- YBO2Se [#36], neutral vacant yttrium site (VY), under yttrium-rich conditions: r2SCAN meta-GGA defect formation enthalpy ΔHf 9.8 eV
- Ta5GeB2 [I4/mcm], neutral B vacancy, B-rich: r2SCAN meta-GGA defect formation enthalpy ΔHf 3.7 eV
- GaAl3N4 [Pm], neutral Ga vacancy, Ga-rich: r2SCAN meta-GGA defect formation enthalpy ΔHf 7.5 eV
- chalcopyrite AgGaTe2, neutral vacant tellurium site (VTe), under tellurium-rich conditions: r2SCAN+rVV10 defect formation enthalpy ΔHf 2.4 eV
- Nb4Cr2Si5 [#72], neutral vacant niobium site (VNb), Nb-rich chemical potentials, position 8j, (x, y, z) = (0.24, 0.44, 0): r2SCAN meta-GGA defect formation enthalpy ΔHf 2.3 eV
- 4H-Ge [#194], neutral germanium vacancy (VGe), 4e site (0, 0, 0.09), under Ge-rich conditions: r2SCAN meta-GGA defect formation enthalpy ΔHf 2.3 eV; vs observed: Ge (Fd-3m): vacancy formation energy = 192.9 kJ/mol
- Ho6CoTe2 [#189], neutral vacant tellurium site (VTe), under tellurium-rich conditions: r2SCAN+rVV10 defect formation enthalpy ΔHf 4.6 eV
- Ca(PF6)F [P-1], neutral F vacancy, site 2i at 0.43 0.57 0.31, F-rich: r2SCAN meta-GGA defect formation enthalpy ΔHf 5.2 eV